{"compound": "substitutional Cl on the Al site at the NiAl(110)/Ru(0001) coincidence interface", "system": "areal solute density 1/0.93 nm⁻², commensurate 8:15 surface cells, θ = 30°, ε(Ru) = -0.2%, -2.2%", "method": "r2SCAN meta-GGA", "remark": "not checked against measurements; an idealized interface, with no sites tried inside the Ru; the conductor would break within itself first", "free-surface segregation energy from a substitutional site in bulk NiAl (negative if bound) (solute on the Ru fracture surface) [eV]": -4.09}
{"compound": "Cl substituting for Ni at the coincidence interface of NiAl(110) with two sheets of graphene", "system": "one solute atom per 1.04 nm², matched at 9:20 surface cells, rotated by 30°, graphene strained by 0.8% and -1.2%", "method": "r2SCAN+rVV10", "remark": "not checked against measurements; an idealized interface, with no sites tried inside the graphene", "energy to move a solute from a substitutional site in bulk NiAl to the NiAl fracture surface (negative if bound) [eV]": -4.92}